Calculated properties

| formula | space group | theory | remark | energy relative to the composition-weighted average of Ba₂SrMn₂O₈ and Ba₂SrRe₂O₈ in their R3̄m forms [meV per atom] |
|---|---|---|---|---|
| ReMnSrBa₂O₈ | #160 | DFT (r2SCAN) | doubtful: two programs disagree under PBEsol | 5.688 |